Simulation summary

r²SCAN+rVV10 predicts that a single Ru adatom on Mo(110) with Ga in a quarter of its top layer (remark: not checked against measurements; the added element's arrangement is assumed) has a hopping diffusion barrier in the easiest direction of 0.970 eV and a barrier for exchange with a surface atom of 0.892 eV.
r²SCAN+rVV10 gives a single Mo adatom on W(110) with Ta in a quarter of its top layer (remark: not checked against measurements; the added element's arrangement is assumed) a hopping diffusion barrier in the easiest direction of 1.394 eV.
RPBE predicts that an individual Mo adatom on Co(0001) in the presence of 0.25 ML of coadsorbed S (remark: not checked against measurements; the added element's arrangement is assumed) has a hopping diffusion barrier in the easiest direction of 0.721 eV.
PBEsol predicts that a single Cu adatom on Cu(100) under 1.5% of biaxial compression (remark: not checked against measurements) has a hopping diffusion barrier in the easiest direction of 0.586 eV and a barrier for exchange with a surface atom of 1.077 eV.
RPBE gives a single Au adatom on Au(111) with 3% in-plane biaxial compression (remark: not checked against measurements) a hopping diffusion barrier in the easiest direction of 0.060 eV.
r²SCAN+rVV10 predicts that an Al monomer on Ru(0001) (remark: this method missed its lab check on barriers; the program warned about an electronic state) has a hopping diffusion barrier in the easiest direction of 0.199 eV.
RPBE gives an isolated Au adatom on NH-terminated TiN(111) (1 ML NH on the sites of the next N layer) (remark: the same calculation in r2SCAN+rVV10 missed its lab check on barriers; an idealized termination) a hopping diffusion barrier in the easiest direction of 0.012 eV.
PBEsol gives a single Ir adatom on Ir(111) with 25% of the surface-layer atoms replaced by Ga (remark: not checked against measurements; the added element's arrangement is assumed) a hopping diffusion barrier in the easiest direction of 0.373 eV and a barrier for exchange with a surface atom of 0.644 eV.
PBEsol predicts that a single Ru adatom on Ta(110) with Ag in a quarter of its top layer (remark: not checked against measurements; the added element's arrangement is assumed) has a hopping diffusion barrier in the easiest direction of 1.492 eV and a barrier for exchange with a surface atom of 1.659 eV.
PBEsol gives a lone Ta adatom on pristine Si(100) (asymmetric dimers, p(2×2) periodicity) (remark: the same calculation in r2SCAN+rVV10 missed its lab check on barriers; assumes that the spin changes freely along the path) a hopping diffusion barrier in the easiest direction of 2.514 eV.
RPBE gives one Ru adatom on the Rh(111) surface biaxially compressed by 3% (remark: not checked against measurements) a hopping diffusion barrier in the easiest direction of 0.124 eV.
rev-vdW-DF2 predicts that a lone carbon adatom on monolayer MoS2 (remark: the same calculation in r2SCAN+rVV10 missed its lab check on barriers; the adatom is metastable, as it's lower once it enters or rearranges the surface; it may sink or react before it hops; assumes that the spin changes freely along the path) has a hopping diffusion barrier in the easiest direction of 0.719 eV.
r²SCAN+rVV10 gives a lone cobalt adatom on monolayer WSe2 (remark: this method missed its lab check on barriers; assumes that the spin changes freely along the path) a hopping diffusion barrier in the easiest direction of 0.594 eV.
r²SCAN+rVV10 predicts that a single Cu adatom on bare rutile TiO2(110) (remark: this method missed its lab check on barriers; may depend on the cell and k-mesh; depends on the slab's thickness) has a hopping diffusion barrier in the easiest direction of 0.481 eV.